r2SCAN+rVV10 predicts that the point defect I_P in ordered InAs₀.₂₅P₀.₇₅ (space group P4̄3m) (ordered alloy) has a d_min(I–In), q = +2 of 3.03 Å and a magnitude of the I displacement from its lattice site for defect charge +2 of 0.01 Å.